First-principles data

r2SCAN+rVV10 gives cubic Fe8CN (space group Fm-3m) a net magnetic moment of 2.17 μB/atom.